Simulation summary

According to r2SCAN+rVV10, the band of the Si-O stretch of O bonded to Hf and Si (mixed with the Hf-O stretch of O bonded to Hf and Si; one mode per cell) at the reacting site after the step O-H* + HfCl4 → O-HfCl3* + HCl on α-cristobalite SiO2(101) with a single-silanol density of 4.9 nm⁻² (1.6 nm² surface cell) (remark: such values missed their lab check in r2SCAN+rVV10; the product may have lower forms) has a harmonic wavenumber of 1030 cm-1 and a harmonic wavenumber with D in place of H of 1032 cm-1.

According to r2SCAN+rVV10, the band of the Si-H stretch of SiH bonded to Ge and two Si (one mode per cell) at the reacting site before the step H* + Cl* → HCl(g) (at the two atoms of one dimer (Si-H and Ge-Cl)) on 2×1 Si(001) surface (clean except at the reaction site) (2.4 nm² surface cell) has a harmonic wavenumber of 2182 cm-1, an anharmonic wavenumber (Morse estimate) of 2102 cm-1 and a harmonic wavenumber with D in place of H of 1570 cm-1.